{"formula": "amorphous InGaZnO4 of low density (5.53 g/cm³)", "case": "O atom (bonded to 2 Ga and 1 Zn; 2.57 Å from the defect) at an O vacancy holding two H (charge +2; as one H on metal and a hydroxyl; the missing O was bonded to 1 Ga and 2 Zn; nearest metals Ga at 2.1 Å, Zn at 2.2 Å, Zn at 2.5 Å, Zn at 3.3 Å and Ga at 3.9 Å)", "xc": "LAK on r²SCAN geometries", "remark": "such values missed their lab check; a learned potential made the glass", "¹⁷O quadrupolar coupling constant C_Q [MHz]": 5.11}